Relaxed structures from a DFT study of these cases:
- Mg on Ga's site with added H near the interface of pseudomorphic Al0.25Ga0.75N on GaN(0001)
- Mg on Ga's site near the interface of pseudomorphic Al0.25Ga0.75N on GaN(0001)

They can include metastable forms and reference structures, such as a clean host or a free molecule. Learned potentials proposed many of the starting structures, and made any amorphous part.

A periodic cell (Al20Ga139MgN160, charge -1), relaxed in HSE06:
320
Lattice="12.7344 0 0 0 11.0283 0 0 0 25.7721" pbc="T T T"
N -0.001 1.841 0.708
N 3.182 1.838 0.664
N 6.367 1.841 0.708
N 9.549 1.839 0.664
N 1.589 4.594 0.707
N 4.777 4.594 0.709
N 7.956 4.594 0.71
N 11.143 4.594 0.709
N 3.183 7.355 0.708
N 6.367 7.352 0.664
N 9.549 7.354 0.709
N 12.733 7.353 0.664
N 1.593 10.108 0.707
N 4.772 10.108 0.708
N 7.96 10.109 0.708
N 11.14 10.108 0.708
Ga 1.595 0.921 1.339
Ga 4.769 0.922 1.336
Ga 7.963 0.922 1.338
Ga 11.136 0.922 1.336
Ga 3.182 3.671 1.337
Ga 9.55 3.671 1.339
Ga 1.586 6.436 1.337
Ga 4.779 6.436 1.337
Ga 7.953 6.437 1.339
Ga 11.146 6.436 1.337
Ga 0 9.185 1.339
Ga 6.366 9.185 1.337
Ga -0.001 3.676 1.35
Ga 6.366 3.676 1.351
Ga 3.181 9.191 1.352
Ga 9.55 9.19 1.35
N 1.592 0.919 3.29
N 4.773 0.921 3.286
N 7.959 0.92 3.291
N 11.138 0.921 3.286
N 3.182 3.676 3.288
N 6.366 3.676 3.299
N 9.549 3.674 3.291
N 12.733 3.678 3.296
N 1.589 6.433 3.286
N 4.777 6.434 3.289
N 7.956 6.435 3.292
N 11.142 6.434 3.289
N 0 9.189 3.29
N 3.181 9.191 3.298
N 6.367 9.188 3.289
N 9.549 9.19 3.297
Ga 3.183 1.838 3.936
Ga 6.365 1.836 3.935
Ga 9.55 1.837 3.938
Ga 12.733 1.837 3.933
Ga 1.591 4.596 3.936
Ga 4.773 4.596 3.935
Ga 7.959 4.596 3.935
Ga 11.141 4.596 3.935
Ga 0 7.352 3.936
Ga 3.182 7.351 3.933
Ga 6.365 7.353 3.939
Ga 9.55 7.352 3.936
Ga 1.59 10.11 3.948
Ga 4.775 10.111 3.933
Ga 7.957 10.109 3.935
Ga 11.143 10.111 3.933
N 3.189 1.842 5.878
N 6.367 1.838 5.887
N 9.548 1.839 5.889
N 12.727 1.842 5.877
N 1.591 4.593 5.887
N 4.776 4.595 5.885
N 7.958 4.596 5.888
N 11.139 4.595 5.885
N 3.183 7.344 5.877
N 12.733 7.345 5.878
N 6.366 7.354 5.889
N 9.55 7.353 5.887
N 1.59 10.11 5.894
N 4.78 10.113 5.877
N 7.957 10.11 5.885
N 11.136 10.113 5.877
Ga 1.59 0.93 6.543
Ga 4.771 0.917 6.529
Ga 7.957 0.918 6.528
Ga 11.145 0.917 6.529
Ga 3.183 3.675 6.531
Ga 6.365 3.675 6.528
Ga 9.55 3.676 6.529
Ga 12.732 3.675 6.531
Ga 1.591 6.435 6.53
Ga 4.772 6.434 6.531
Ga 7.958 6.435 6.529
Ga 11.143 6.434 6.531
Ga 3.191 9.185 6.543
Ga 6.364 9.194 6.531
Ga 9.551 9.194 6.531
Ga 12.725 9.185 6.543
N 4.776 0.92 8.482
N 7.957 0.92 8.482
N 11.14 0.92 8.482
N 1.59 1.008 8.453
N 3.193 3.694 8.482
N 6.37 3.672 8.485
N 9.545 3.672 8.482
N 12.722 3.693 8.485
N 1.591 6.434 8.482
N 4.788 6.419 8.482
N 7.958 6.431 8.482
N 11.127 6.42 8.482
N 3.258 9.146 8.456
N 12.658 9.146 8.453
N 6.382 9.192 8.482
N 9.533 9.192 8.484
Ga 0.012 1.842 9.11
Ga 3.169 1.843 9.108
Ga 6.362 1.832 9.118
Ga 9.553 1.833 9.115
Ga 1.592 4.6 9.114
Ga 4.779 4.596 9.12
Ga 7.959 4.594 9.118
Ga 11.134 4.596 9.12
Ga 3.193 7.36 9.109
Ga 6.365 7.356 9.112
Ga 9.55 7.355 9.115
Ga 12.723 7.361 9.107
Mg 1.59 10.11 9.108
Ga 4.77 10.097 9.11
Ga 7.957 10.111 9.12
Ga 11.148 10.097 9.11
N 3.184 1.842 11.073
N 6.367 1.835 11.079
N 9.549 1.838 11.073
N 12.732 1.84 11.079
N 1.593 4.597 11.077
N 4.775 4.597 11.081
N 7.96 4.596 11.078
N 11.136 4.597 11.081
N 3.185 7.347 11.079
N 12.73 7.35 11.073
N 6.367 7.353 11.072
N 9.548 7.35 11.077
N 4.779 10.11 11.079
N 7.955 10.112 11.081
N 11.14 10.11 11.079
N 1.587 10.112 11.162
Ga 1.592 0.908 11.713
Ga 4.767 0.918 11.706
Ga 7.96 0.92 11.711
Ga 11.144 0.918 11.706
Ga -0.001 3.675 11.697
Ga 3.182 3.672 11.709
Ga 6.365 3.675 11.7
Ga 9.55 3.673 11.711
Ga 1.588 6.439 11.705
Ga 4.774 6.437 11.71
Ga 7.956 6.436 11.709
Ga 11.146 6.437 11.71
Ga 0.01 9.195 11.713
Ga 3.17 9.197 11.701
Ga 6.362 9.19 11.71
Ga 9.553 9.193 11.699
N 1.621 0.948 13.691
N 4.744 0.937 13.677
N 7.988 0.937 13.677
N 11.111 0.937 13.677
N 3.184 3.644 13.677
N 9.548 3.641 13.677
N 6.367 3.676 13.653
N 12.732 3.679 13.653
N 4.807 6.45 13.677
N 11.169 6.45 13.678
N 1.56 6.451 13.676
N 7.928 6.45 13.676
N 3.192 9.185 13.667
N 6.368 9.155 13.678
N 9.547 9.19 13.654
N 12.724 9.151 13.691
Ga -0.001 1.841 14.287
Al 3.182 1.84 14.275
Ga 6.365 1.839 14.286
Al 9.551 1.837 14.273
Ga 1.589 4.596 14.285
Ga 4.776 4.595 14.286
Ga 7.956 4.594 14.287
Ga 11.143 4.595 14.286
Ga 3.183 7.354 14.288
Al 6.366 7.353 14.273
Ga 9.55 7.355 14.286
Al 12.732 7.352 14.275
Ga 1.592 10.109 14.271
Ga 4.773 10.108 14.288
Ga 7.959 10.108 14.286
Ga 11.14 10.108 14.288
N 3.185 1.84 16.176
N 9.549 1.839 16.173
N 6.367 1.874 16.248
N 1.56 4.577 16.248
N 4.806 4.578 16.248
N 7.928 4.578 16.248
N 11.171 4.578 16.248
N 12.733 7.349 16.176
N 6.367 7.353 16.173
N 9.549 7.388 16.248
N 1.621 10.092 16.245
N 7.988 10.092 16.249
N 12.731 1.875 16.251
N 3.183 7.385 16.251
N 4.746 10.093 16.252
N 11.109 10.093 16.251
Ga 1.598 0.922 16.841
Ga 4.768 0.924 16.847
Ga 7.965 0.923 16.846
Ga 11.134 0.923 16.846
Ga 3.183 3.669 16.846
Al 6.366 3.676 16.843
Ga 9.55 3.668 16.846
Al 12.733 3.676 16.843
Ga 1.584 6.436 16.846
Ga 4.782 6.437 16.846
Ga 7.951 6.438 16.846
Ga 11.148 6.437 16.846
Ga 0 9.183 16.841
Al 3.181 9.191 16.838
Ga 6.366 9.183 16.847
Al 9.55 9.191 16.843
N 6.366 3.676 18.738
N 12.733 3.677 18.738
N 3.183 9.19 18.736
N 9.549 9.19 18.738
N 1.623 0.938 18.805
N 4.742 0.938 18.808
N 7.99 0.938 18.807
N 11.108 0.938 18.808
N 3.183 3.639 18.807
N 9.549 3.639 18.807
N 1.558 6.452 18.808
N 4.808 6.452 18.807
N 7.925 6.452 18.807
N 11.173 6.452 18.807
N 6.367 9.152 18.807
N 12.733 9.153 18.805
Ga -0.001 1.846 19.406
Al 3.182 1.838 19.406
Ga 6.366 1.846 19.408
Al 9.55 1.838 19.407
Ga 1.584 4.592 19.408
Ga 4.781 4.592 19.408
Ga 7.951 4.591 19.408
Ga 11.148 4.591 19.408
Al -0.001 7.353 19.406
Ga 3.183 7.361 19.406
Al 6.366 7.352 19.407
Ga 9.55 7.36 19.408
Ga 1.597 10.106 19.405
Ga 4.767 10.105 19.406
Ga 7.964 10.106 19.408
Ga 11.135 10.105 19.406
N 3.183 1.838 21.297
N 9.55 1.839 21.298
N -0.001 7.352 21.297
N 6.366 7.352 21.298
N -0.001 1.876 21.366
N 6.366 1.876 21.367
N 1.558 4.577 21.367
N 4.807 4.577 21.367
N 7.926 4.577 21.367
N 11.174 4.577 21.367
N 3.183 7.39 21.366
N 9.55 7.39 21.367
N 1.623 10.091 21.365
N 4.742 10.091 21.366
N 7.99 10.091 21.367
N 11.109 10.091 21.366
Ga 1.598 0.923 21.969
Ga 4.766 0.923 21.97
Ga 7.965 0.924 21.97
Ga 11.134 0.923 21.97
Ga 3.182 3.667 21.97
Al 6.366 3.676 21.972
Ga 9.55 3.668 21.97
Al 12.733 3.676 21.971
Ga 1.583 6.438 21.969
Ga 4.782 6.438 21.97
Ga 7.95 6.438 21.971
Ga 11.149 6.438 21.97
Ga -0.001 9.182 21.969
Al 3.182 9.191 21.97
Ga 6.366 9.182 21.97
Al 9.55 9.191 21.971
N 1.625 0.939 23.925
N 4.74 0.939 23.925
N 7.992 0.939 23.926
N 11.107 0.939 23.925
N 3.183 3.637 23.925
N 9.549 3.637 23.926
N 6.366 3.676 23.864
N 12.733 3.676 23.863
N 1.556 6.453 23.925
N 4.809 6.453 23.926
N 7.923 6.453 23.926
N 11.176 6.453 23.926
N -0.001 9.151 23.925
N 3.182 9.191 23.863
N 6.366 9.151 23.926
N 9.549 9.19 23.864
Ga -0.001 1.843 24.53
Al 3.182 1.838 24.539
Ga 6.366 1.843 24.531
Al 9.55 1.838 24.54
Ga 1.586 4.593 24.53
Ga 4.779 4.593 24.531
Ga 7.953 4.593 24.532
Ga 11.146 4.593 24.531
Al -0.001 7.353 24.539
Ga 3.182 7.358 24.531
Al 6.366 7.352 24.54
Ga 9.55 7.357 24.531
Ga 1.595 10.107 24.53
Ga 4.769 10.107 24.531
Ga 7.962 10.107 24.531
Ga 11.137 10.107 24.531

A periodic cell (Al20Ga139MgN160, net moment 1 μB), relaxed in HSE06:
320
Lattice="12.7344 0 0 0 11.0283 0 0 0 25.7721" pbc="T T T"
N 0 1.841 0.71
N 3.183 1.839 0.665
N 6.368 1.841 0.71
N 9.55 1.839 0.666
N 1.589 4.594 0.708
N 4.777 4.595 0.71
N 7.957 4.595 0.711
N 11.144 4.594 0.71
N -0.001 7.353 0.665
N 3.183 7.355 0.71
N 6.367 7.353 0.666
N 9.55 7.355 0.71
N 1.593 10.109 0.709
N 4.773 10.108 0.71
N 7.96 10.109 0.71
N 11.14 10.108 0.71
Ga 1.596 0.921 1.333
Ga 4.771 0.923 1.33
Ga 7.963 0.923 1.333
Ga 11.137 0.922 1.331
Ga 0 3.677 1.344
Ga 3.183 3.672 1.331
Ga 6.367 3.677 1.346
Ga 9.55 3.671 1.333
Ga 1.586 6.436 1.33
Ga 4.78 6.437 1.331
Ga 7.954 6.437 1.333
Ga 11.146 6.436 1.332
Ga 0 9.185 1.333
Ga 3.182 9.191 1.346
Ga 6.367 9.185 1.331
Ga 9.55 9.19 1.345
N 1.593 0.92 3.29
N 4.775 0.922 3.286
N 7.96 0.921 3.291
N 11.139 0.921 3.287
N -0.001 3.678 3.297
N 3.183 3.676 3.288
N 6.367 3.677 3.299
N 9.549 3.674 3.291
N 1.589 6.433 3.286
N 4.777 6.435 3.289
N 7.956 6.435 3.292
N 11.141 6.434 3.289
N 0 9.188 3.29
N 3.182 9.192 3.299
N 6.367 9.188 3.289
N 9.549 9.19 3.297
Ga 3.185 1.84 3.927
Ga 6.367 1.838 3.927
Ga 9.551 1.838 3.931
Ga 12.733 1.838 3.924
Ga 1.591 4.596 3.927
Ga 4.773 4.597 3.926
Ga 7.959 4.596 3.928
Ga 11.141 4.596 3.927
Ga 3.181 7.35 3.922
Ga 6.366 7.354 3.93
Ga 9.55 7.352 3.928
Ga 12.733 7.351 3.927
Ga 1.589 10.111 3.936
Ga 4.776 10.113 3.922
Ga 7.958 10.111 3.926
Ga 11.142 10.111 3.924
N 3.192 1.844 5.876
N 6.37 1.84 5.885
N 9.551 1.838 5.887
N 12.729 1.84 5.875
N 1.592 4.593 5.885
N 4.777 4.597 5.883
N 7.96 4.597 5.886
N 11.14 4.593 5.883
N 3.183 7.345 5.875
N 12.732 7.343 5.876
N 6.367 7.354 5.887
N 9.55 7.352 5.885
N 1.591 10.11 5.894
N 4.783 10.115 5.874
N 7.959 10.111 5.883
N 11.137 10.113 5.875
Ga 1.596 0.934 6.531
Ga 4.776 0.922 6.521
Ga 7.96 0.92 6.523
Ga 11.146 0.917 6.524
Ga -0.001 3.675 6.524
Ga 3.186 3.678 6.524
Ga 6.368 3.678 6.522
Ga 9.551 3.675 6.523
Ga 1.59 6.433 6.522
Ga 4.775 6.435 6.522
Ga 7.96 6.434 6.523
Ga 11.143 6.431 6.524
Ga 3.196 9.185 6.522
Ga 6.368 9.194 6.522
Ga 9.553 9.191 6.524
Ga 12.723 9.181 6.534
N 1.596 1.01 8.445
N 3.272 9.142 8.443
N 12.658 9.143 8.447
N 4.777 0.924 8.478
N 7.958 0.921 8.479
N 11.142 0.918 8.478
N 3.192 3.697 8.478
N 6.368 3.678 8.48
N 9.544 3.671 8.479
N 12.724 3.688 8.48
N 1.587 6.434 8.477
N 4.784 6.429 8.477
N 7.954 6.432 8.479
N 11.124 6.415 8.478
N 6.38 9.193 8.476
N 9.533 9.19 8.479
Ga 0.005 1.839 9.117
Ga 3.171 1.85 9.113
Ga 6.364 1.839 9.121
Ga 9.551 1.835 9.118
Ga 1.587 4.597 9.118
Ga 4.776 4.597 9.124
Ga 7.958 4.596 9.12
Ga 11.13 4.592 9.123
Ga 3.179 7.35 9.121
Ga 6.364 7.357 9.118
Ga 9.545 7.353 9.118
Ga 12.712 7.356 9.112
Mg 1.576 10.112 9.114
Ga 4.775 10.112 9.121
Ga 7.956 10.117 9.125
Ga 11.143 10.1 9.116
N -0.001 1.837 11.075
N 3.184 1.843 11.07
N 6.367 1.837 11.075
N 9.55 1.837 11.07
N 1.592 4.597 11.074
N 4.774 4.598 11.077
N 7.96 4.597 11.075
N 11.136 4.595 11.078
N 3.183 7.348 11.076
N 9.548 7.35 11.074
N 12.728 7.349 11.07
N 6.366 7.354 11.069
N 4.779 10.112 11.076
N 7.955 10.113 11.077
N 11.141 10.109 11.075
N 1.589 10.111 11.153
Ga 1.596 0.908 11.721
Ga 4.77 0.922 11.715
Ga 7.961 0.921 11.717
Ga 11.145 0.917 11.714
Ga 0 3.674 11.704
Ga 3.182 3.674 11.716
Ga 6.367 3.677 11.706
Ga 9.55 3.672 11.717
Ga 1.586 6.437 11.713
Ga 4.775 6.437 11.717
Ga 7.956 6.435 11.716
Ga 11.144 6.435 11.716
Ga 0.012 9.193 11.721
Ga 3.172 9.198 11.712
Ga 6.365 9.19 11.718
Ga 9.553 9.191 11.705
N 1.622 0.947 13.689
N 4.745 0.937 13.676
N 7.988 0.937 13.676
N 11.112 0.936 13.675
N 3.184 3.644 13.676
N 9.549 3.641 13.676
N 6.367 3.676 13.652
N 12.732 3.678 13.652
N 11.169 6.449 13.676
N 1.56 6.451 13.675
N 4.806 6.45 13.676
N 7.927 6.45 13.675
N 3.192 9.185 13.666
N 6.368 9.156 13.676
N 9.548 9.19 13.652
N 12.725 9.15 13.689
Ga 0 1.841 14.294
Al 3.182 1.841 14.282
Ga 6.366 1.84 14.293
Al 9.551 1.837 14.278
Ga 1.589 4.596 14.292
Ga 4.776 4.595 14.293
Ga 7.956 4.594 14.293
Ga 11.143 4.594 14.292
Ga 3.183 7.353 14.296
Al 6.366 7.353 14.279
Ga 9.55 7.354 14.293
Al 12.732 7.352 14.281
Ga 1.592 10.109 14.281
Ga 4.774 10.109 14.296
Ga 7.96 10.108 14.293
Ga 11.14 10.108 14.294
N 3.186 1.84 16.177
N 9.55 1.838 16.173
N 6.367 1.874 16.249
N 1.561 4.577 16.249
N 4.806 4.578 16.249
N 7.928 4.578 16.248
N 11.171 4.578 16.249
N -0.001 7.35 16.177
N 6.367 7.353 16.174
N 9.55 7.388 16.249
N 1.622 10.092 16.246
N 7.989 10.092 16.249
N 12.732 1.874 16.251
N 3.183 7.385 16.252
N 4.747 10.093 16.252
N 11.11 10.093 16.252
Ga 1.599 0.922 16.848
Al -0.001 3.676 16.848
Al 6.367 3.676 16.847
Ga 0 9.183 16.848
Al 3.182 9.191 16.844
Al 9.55 9.191 16.848
Ga 4.768 0.924 16.853
Ga 7.966 0.924 16.851
Ga 11.134 0.923 16.852
Ga 3.183 3.669 16.852
Ga 9.55 3.668 16.851
Ga 1.584 6.436 16.853
Ga 4.782 6.438 16.852
Ga 7.951 6.438 16.852
Ga 11.149 6.437 16.852
Ga 6.367 9.182 16.852
N -0.001 3.677 18.74
N 6.367 3.676 18.74
N 3.183 9.191 18.739
N 9.549 9.19 18.741
N 1.624 0.938 18.807
N 4.743 0.938 18.81
N 7.991 0.938 18.809
N 11.109 0.938 18.809
N 3.183 3.64 18.809
N 9.55 3.639 18.808
N 1.559 6.452 18.81
N 4.808 6.452 18.809
N 7.926 6.452 18.809
N 11.174 6.452 18.809
N -0.001 9.153 18.807
N 6.367 9.153 18.809
Ga 0 1.846 19.41
Al 3.183 1.838 19.409
Ga 6.367 1.846 19.412
Al 9.55 1.838 19.41
Ga 1.584 4.592 19.412
Ga 4.782 4.592 19.412
Ga 7.952 4.591 19.411
Ga 11.148 4.591 19.411
Al -0.001 7.353 19.409
Ga 3.183 7.361 19.41
Al 6.367 7.352 19.411
Ga 9.55 7.36 19.412
Ga 1.598 10.106 19.409
Ga 4.768 10.105 19.41
Ga 7.965 10.106 19.412
Ga 11.136 10.105 19.41
N 3.183 1.838 21.3
N 9.55 1.839 21.3
N -0.001 7.353 21.3
N 6.367 7.353 21.301
N -0.001 1.876 21.369
N 6.367 1.876 21.37
N 1.559 4.577 21.37
N 4.807 4.577 21.37
N 7.926 4.577 21.369
N 11.174 4.577 21.37
N 3.183 7.39 21.369
N 9.55 7.39 21.37
N 1.623 10.091 21.368
N 4.742 10.091 21.369
N 7.991 10.091 21.37
N 11.11 10.091 21.369
Ga 1.599 0.923 21.97
Ga 4.767 0.924 21.971
Ga 7.966 0.924 21.971
Ga 11.135 0.923 21.971
Al -0.001 3.676 21.972
Ga 3.183 3.668 21.971
Al 6.367 3.677 21.973
Ga 9.55 3.668 21.971
Ga 1.584 6.438 21.971
Ga 4.782 6.438 21.971
Ga 7.951 6.438 21.971
Ga 11.149 6.438 21.971
Ga -0.001 9.182 21.97
Al 3.183 9.191 21.972
Ga 6.366 9.182 21.971
Al 9.55 9.191 21.972
N 1.625 0.939 23.928
N 4.741 0.939 23.928
N 7.993 0.939 23.928
N 11.108 0.939 23.928
N 3.183 3.637 23.928
N 9.55 3.637 23.928
N -0.001 3.676 23.866
N 6.367 3.677 23.866
N 1.557 6.454 23.928
N 4.809 6.454 23.928
N 7.924 6.453 23.928
N 11.176 6.453 23.928
N -0.001 9.151 23.928
N 3.183 9.191 23.865
N 6.367 9.151 23.928
N 9.55 9.191 23.866
Ga 0 1.843 24.528
Al 3.183 1.839 24.538
Ga 6.367 1.844 24.528
Al 9.55 1.839 24.538
Ga 1.587 4.593 24.527
Ga 4.779 4.593 24.528
Ga 7.954 4.593 24.529
Ga 11.146 4.593 24.528
Al -0.001 7.353 24.538
Ga 3.183 7.358 24.528
Al 6.367 7.353 24.538
Ga 9.55 7.357 24.529
Ga 1.595 10.107 24.528
Ga 4.77 10.107 24.528
Ga 7.963 10.107 24.528
Ga 11.138 10.107 24.528

A periodic cell (Al20Ga139MgN160, net moment 1 μB), relaxed in HSE06:
320
Lattice="12.7344 0 0 0 11.0283 0 0 0 25.7721" pbc="T T T"
N 0 1.84 0.712
N 3.182 1.838 0.668
N 6.366 1.84 0.71
N 9.55 1.838 0.666
N 1.589 4.594 0.711
N 4.776 4.594 0.711
N 7.956 4.594 0.711
N 11.144 4.594 0.711
N -0.001 7.353 0.668
N 3.183 7.356 0.712
N 6.367 7.352 0.666
N 9.55 7.354 0.71
N 1.593 10.108 0.712
N 4.772 10.108 0.712
N 7.96 10.108 0.71
N 11.141 10.108 0.712
Ga 1.596 0.92 1.341
Ga 4.769 0.922 1.336
Ga 7.963 0.922 1.335
Ga 11.137 0.922 1.336
Ga -0.001 3.676 1.349
Ga 3.182 3.671 1.336
Ga 6.366 3.676 1.349
Ga 9.55 3.671 1.336
Ga 1.586 6.436 1.337
Ga 4.779 6.436 1.336
Ga 7.953 6.436 1.336
Ga 11.146 6.436 1.336
Ga 0.001 9.186 1.341
Ga 6.366 9.185 1.335
Ga 9.55 9.19 1.349
Ga 3.181 9.191 1.354
N 1.593 0.918 3.298
N 4.773 0.92 3.291
N 7.96 0.92 3.291
N 11.14 0.92 3.291
N -0.001 3.676 3.3
N 3.183 3.674 3.291
N 6.367 3.676 3.299
N 9.55 3.674 3.291
N 1.589 6.433 3.291
N 4.777 6.434 3.291
N 7.957 6.434 3.292
N 11.143 6.434 3.291
N 0.002 9.189 3.297
N 3.181 9.191 3.305
N 6.367 9.188 3.29
N 9.55 9.19 3.299
Ga 3.184 1.838 3.934
Ga 6.367 1.837 3.93
Ga 9.55 1.838 3.933
Ga 12.733 1.837 3.931
Ga 1.592 4.595 3.932
Ga 4.774 4.595 3.929
Ga 7.959 4.596 3.929
Ga 11.141 4.596 3.929
Ga 3.183 7.35 3.93
Ga -0.001 7.351 3.934
Ga 6.367 7.353 3.933
Ga 9.55 7.352 3.93
Ga 4.776 10.11 3.93
Ga 7.958 10.11 3.929
Ga 11.143 10.11 3.931
Ga 1.591 10.11 3.95
N 3.188 1.842 5.885
N 6.368 1.837 5.886
N 9.549 1.838 5.887
N 12.729 1.841 5.884
N 1.592 4.594 5.887
N 4.778 4.594 5.884
N 7.959 4.595 5.886
N 11.139 4.595 5.884
N 3.185 7.345 5.882
N 12.732 7.346 5.885
N 6.368 7.353 5.887
N 9.55 7.352 5.886
N 1.592 10.109 5.913
N 4.781 10.112 5.882
N 7.959 10.111 5.883
N 11.138 10.112 5.883
Ga 1.591 0.935 6.537
Ga 4.775 0.919 6.523
Ga 7.958 0.918 6.521
Ga 11.142 0.919 6.523
Ga 3.185 3.679 6.524
Ga 6.368 3.675 6.521
Ga 9.549 3.675 6.521
Ga 12.731 3.678 6.524
Ga 1.592 6.433 6.523
Ga 4.777 6.43 6.523
Ga 7.959 6.433 6.522
Ga 11.139 6.431 6.524
Ga 3.199 9.181 6.535
Ga 6.369 9.192 6.522
Ga 9.548 9.191 6.523
Ga 12.72 9.182 6.537
N 4.777 0.92 8.481
N 7.958 0.919 8.479
N 11.14 0.92 8.482
N 1.591 1.009 8.473
N 3.194 3.696 8.479
N 6.372 3.671 8.48
N 9.545 3.671 8.478
N 12.722 3.695 8.482
N 1.591 6.433 8.481
N 4.792 6.418 8.478
N 7.959 6.429 8.479
N 11.125 6.419 8.479
N 3.263 9.143 8.472
N 12.657 9.145 8.473
N 6.386 9.19 8.477
N 9.533 9.19 8.48
Mg 1.594 10.107 9.003
Ga 6.368 1.834 9.112
Ga 9.549 1.836 9.11
Ga 0.001 1.852 9.103
Ga 3.181 1.853 9.1
Ga 1.592 4.598 9.108
Ga 4.785 4.594 9.112
Ga 7.96 4.594 9.112
Ga 11.13 4.595 9.113
Ga 3.199 7.344 9.1
Ga 12.719 7.346 9.1
Ga 6.37 7.354 9.106
Ga 9.547 7.353 9.109
Ga 4.787 10.101 9.101
Ga 7.958 10.112 9.113
Ga 11.134 10.101 9.103
N 3.189 1.847 11.069
N 6.368 1.835 11.074
N 9.548 1.838 11.069
N 12.726 1.844 11.074
N 1.593 4.596 11.073
N 4.779 4.595 11.074
N 7.96 4.596 11.073
N 11.133 4.595 11.074
N 3.188 7.338 11.072
N 12.728 7.342 11.069
N 6.368 7.354 11.067
N 9.548 7.351 11.073
N 4.788 10.113 11.072
N 7.956 10.115 11.074
N 11.134 10.113 11.074
N 1.588 10.111 11.264
Ga 4.776 0.923 11.707
Ga 7.96 0.922 11.71
Ga 11.136 0.923 11.708
Ga 1.592 0.986 11.718
Ga 3.188 3.684 11.708
Ga 6.369 3.674 11.699
Ga 9.546 3.672 11.71
Ga 12.728 3.686 11.697
Ga 1.588 6.432 11.706
Ga 4.786 6.427 11.708
Ga 7.956 6.433 11.708
Ga 11.134 6.427 11.709
Ga 3.24 9.157 11.698
Ga 6.376 9.188 11.708
Ga 9.54 9.19 11.698
Ga 12.676 9.156 11.718
N 6.366 3.677 13.649
N 12.731 3.679 13.648
N 3.182 9.191 13.649
N 9.547 9.19 13.649
N 1.619 0.942 13.679
N 4.745 0.938 13.671
N 7.987 0.937 13.673
N 11.109 0.938 13.673
N 3.183 3.644 13.672
N 9.548 3.642 13.673
N 1.56 6.45 13.671
N 4.805 6.451 13.671
N 7.927 6.451 13.671
N 11.169 6.45 13.672
N 6.366 9.156 13.672
N 12.728 9.155 13.679
Al 3.19 1.845 14.276
Ga 6.368 1.842 14.289
Al 9.547 1.84 14.275
Ga 12.723 1.847 14.292
Ga 1.588 4.593 14.288
Ga 4.778 4.595 14.289
Ga 7.956 4.595 14.289
Ga 11.139 4.595 14.289
Ga 3.182 7.344 14.289
Al 12.731 7.343 14.276
Al 6.367 7.353 14.274
Ga 9.547 7.354 14.289
Ga 1.589 10.11 14.288
Ga 4.78 10.115 14.289
Ga 7.958 10.11 14.289
Ga 11.129 10.114 14.292
N 3.182 1.839 16.169
N 9.549 1.839 16.17
N 6.365 1.873 16.245
N 12.732 1.874 16.246
N 1.56 4.579 16.244
N 4.804 4.579 16.245
N 7.927 4.578 16.245
N 11.171 4.579 16.245
N 3.182 7.389 16.243
N 6.366 7.353 16.17
N 9.549 7.388 16.245
N 12.732 7.353 16.169
N 1.62 10.093 16.241
N 4.742 10.092 16.243
N 7.987 10.093 16.245
N 11.11 10.092 16.246
Ga 1.597 0.925 16.85
Ga 4.767 0.924 16.85
Ga 7.964 0.924 16.85
Ga 3.182 3.67 16.85
Al 6.365 3.677 16.845
Ga 9.548 3.668 16.85
Al 12.732 3.678 16.846
Ga 1.583 6.438 16.849
Ga 4.782 6.438 16.849
Ga 7.95 6.437 16.849
Ga 11.146 6.438 16.85
Al 3.182 9.191 16.844
Ga 6.366 9.182 16.849
Al 9.547 9.19 16.846
Ga 12.732 9.182 16.85
Ga 11.132 0.925 16.851
N 6.365 3.677 18.737
N 12.733 3.677 18.737
N 3.181 9.191 18.735
N 9.549 9.191 18.737
N 1.622 0.938 18.804
N 4.741 0.938 18.805
N 7.99 0.938 18.806
N 11.109 0.938 18.806
N 3.182 3.639 18.805
N 9.549 3.639 18.806
N 1.558 6.453 18.805
N 4.806 6.453 18.805
N 7.925 6.452 18.805
N 11.174 6.453 18.805
N 6.365 9.154 18.805
N 12.733 9.154 18.804
Al 3.182 1.839 19.41
Ga 6.366 1.847 19.411
Al 9.549 1.839 19.41
Ga 12.733 1.847 19.411
Ga 1.583 4.592 19.411
Ga 4.78 4.592 19.411
Ga 7.95 4.592 19.411
Ga 11.147 4.592 19.411
Ga 3.182 7.361 19.411
Al 6.365 7.353 19.409
Ga 9.549 7.361 19.411
Al 12.733 7.353 19.41
Ga 1.597 10.106 19.411
Ga 4.767 10.106 19.411
Ga 7.964 10.106 19.411
Ga 11.134 10.106 19.412
N 3.182 1.838 21.298
N 9.55 1.838 21.298
N -0.001 7.353 21.298
N 6.365 7.353 21.298
N -0.001 1.876 21.367
N 6.365 1.876 21.367
N 1.558 4.577 21.367
N 4.806 4.577 21.367
N 7.925 4.577 21.367
N 11.174 4.577 21.367
N 3.182 7.39 21.367
N 9.55 7.39 21.367
N 1.623 10.091 21.367
N 4.741 10.091 21.367
N 7.99 10.091 21.367
N 11.109 10.091 21.367
Ga 1.598 0.924 21.973
Ga 4.766 0.924 21.973
Ga 7.965 0.924 21.972
Ga 11.134 0.924 21.973
Ga 3.182 3.668 21.973
Al 6.365 3.677 21.973
Ga 9.549 3.668 21.973
Al 12.733 3.676 21.974
Ga 1.583 6.438 21.973
Ga 4.781 6.438 21.973
Ga 7.95 6.438 21.972
Ga 11.149 6.438 21.973
Al 3.182 9.191 21.974
Ga 6.365 9.182 21.973
Al 9.549 9.191 21.974
Ga 12.733 9.182 21.973
N 1.625 0.939 23.928
N 4.739 0.939 23.928
N 7.992 0.939 23.927
N 11.107 0.939 23.928
N 3.182 3.636 23.928
N 9.55 3.637 23.927
N -0.001 3.676 23.866
N 6.366 3.676 23.865
N 1.556 6.454 23.928
N 4.808 6.454 23.928
N 7.923 6.453 23.927
N 11.176 6.454 23.928
N -0.001 9.151 23.928
N 3.182 9.191 23.866
N 6.365 9.151 23.928
N 9.55 9.191 23.866
Ga -0.001 1.843 24.533
Al 3.182 1.838 24.542
Ga 6.366 1.843 24.531
Al 9.55 1.838 24.54
Ga 1.586 4.593 24.532
Ga 4.778 4.593 24.531
Ga 7.953 4.593 24.531
Ga 11.146 4.593 24.532
Al -0.001 7.353 24.542
Ga 3.182 7.358 24.533
Al 6.366 7.352 24.54
Ga 9.55 7.357 24.531
Ga 1.595 10.107 24.533
Ga 4.769 10.107 24.533
Ga 7.962 10.107 24.531
Ga 11.137 10.107 24.533
